Formula  Space group  System  Functional  Result
Co1 La2 O6 Ti1  P21/c  at 600 K  r2SCAN+U  50% quantile of the κ_L-weighted phonon frequency distribution for a 100 nm grain size 58 cm-1; 90% quantile of the κ_L-weighted phonon frequency distribution for a 100 nm grain size 229 cm-1
Cu2 La1 O2 S2 Y1  P4mm  -  r2SCAN  longitudinal e_max 0.95 C/m2; maximum longitudinal piezoelectric coefficient d_33* 18.9 pC/N; highest piezoelectric d constant for shear deformation 47.8 pC/N; magnitude of the hydrostatic piezoelectric coefficient d_h 2.2 pC/N; largest longitudinal open-circuit electric field per unit uniaxial stress 87.1 mV m/N; largest squared thickness coupling factor 3.4 %
Ba2 Bi2 O1 Zn2  P63/mmc  -  r2SCAN+rVV10  single-axis rms displacement u_rms (Ba, 0 K) 0.040 Å; single-axis rms displacement u_rms (Zn, 0 K) 0.047 Å; single-axis rms displacement u_rms (Bi, 0 K) 0.035 Å; single-axis rms displacement u_rms (O, 0 K) 0.063 Å
MgCdSe2  P3m1  -  r2SCAN and r2SCAN+rVV10  ordinary index of refraction n_o (E ⊥ c) 2.271; refractive index n_c (E ∥ c) 2.273